DFT results

Measurements on TlI (Cmcm) find a band gap of 2.8 eV. When CsCl-type TlI (space group Pm-3m) is calculated with HSE06@PBE, the computed smallest direct gap is 2.562 eV.
We ran HSE06@PBE on a 2D sheet of ZnGeBr₆ (space group #146) (2 ML) and found that its computed smallest direct gap is 2.434 eV.
We ran r2SCAN on the (100) surface of Zn5S3Te2 (space group C2) (8.9 Å film) and found that its computed smallest direct gap is 1.720 eV.
When a (010) slab of Co₂AgNaO₄ (space group #12) (thickness t = 5.7 Å) is calculated with HSE06 (remark: doubtful: the step to a band edge, which was taken from another method's bands, may not hold here), the computed smallest direct gap is 2.573 eV.